r2SCAN+rVV10 on rev-vdW-DF2 geometries predicts that an ordered monolayer of the carboxylic acid C3H6O2 (R-COOH → RCOO* + ½ H2, R = ethyl) on clean Co(0001) (5.44 molecules per nm², 2 per cell) (remark: not checked against measurements; uncertain by about 0.2 μB) has a change in the ferromagnetic slab's spin moment on coating of 0.2 μB per molecule.